{"compound": "Cu on Si's site near the interface of pseudomorphic Si0.75Ge0.25 on Si(001)", "system": "2.0 Å into Si from interface 1, 4-fold Si-coordinated site", "method": "HSE", "remark": "one site in one model; shallow levels aren't counted", "stable charge with the Fermi level at the VBM of Si0.75Ge0.25 [e]": 0.00, "stable charge with the Fermi level at the CBM of Si0.75Ge0.25 [e]": -2}
{"compound": "interstitial H near the interface of SiO2 on relaxed Si0.75Ge0.25(001)", "system": "5.8 Å from interface 2 in a-SiO2, bonded to 1 O for q = +1 and to 1 Si for q = -1", "method": "TASK", "remark": "one site in one model; shallow levels aren't counted; its depth differs with its charge", "stable charge with the Fermi level at the VBM of Si0.75Ge0.25 [e]": 1, "stable charge with the Fermi level at the CBM of Si0.75Ge0.25 [e]": -1}